[AM05] Al6TeSe5 (C2/m, #12) (remark: doubtful: it includes the strain energy of another functional's geometry): energy relative to the composition-weighted average of AlTe and AlSe in their Fm-3m forms = 10.36 meV atom⁻¹